Calculated properties

Crystal	System	Functional	Remark	Hill-averaged bulk modulus [GPa]	VRH shear modulus [GPa]
polar orthorhombic (Pca21) Hf0.5Zr0.5O2 with N on 6.25% of the anion sites and compensating vacancies on 3.12% of the O sites	stress-free, one quasi-random Hf16Zr16O58N4 cell	HSE06	not checked against measurements	213	102
Pca21-phase Hf0.5Zr0.5O2 doped with 6.25% La and 3.12% Ge (cation-site basis) and containing 1.56% compensating O vacancies (O-site basis)	unstressed, disorder represented by a single Zr15Hf14La2GeO63 quasirandom cell	r2SCAN+rVV10	not checked against measurements	202	95
Hf0.5Zr0.5O2:Gd (Pca2₁, 6.25% cation-site substitution, 1.56% of O sites vacant for charge balance)	unstressed, disorder represented by a single Hf15Zr15Gd2O63 quasirandom cell	r2SCAN+rVV10	not checked against measurements	211	104
HfO2 in the polar orthorhombic Pca2_1 structure with Zr replacing 25% of the cations, the dopants filling adjacent (001) cation planes of the polar phase in turn	no external stress, supercell composition Hf24Zr8O64	r2SCAN	not checked against measurements	219	116